According to PET-MAD-S 1.6 (machine-learned potential), Nb2Rh2AsP (P21/m) has an average volume per atom of 15 A^3/atom.